When Mn segregated at the Σ7 (321)[$\bar{1}$11] symmetric tilt grain boundary in fcc Cu (most stable site, solute coverage of 1 atom per 0.96 nm²) is calculated with r2SCAN meta-GGA, the shortest Mn-Cu distance from the solute is 2.52 Å, the Bader charge of the Mn solute is 0.79 e, the Hirshfeld magnetic moment of the Mn solute is 4.10 μB and the Voronoi volume of the Mn solute is 13.9 Å³.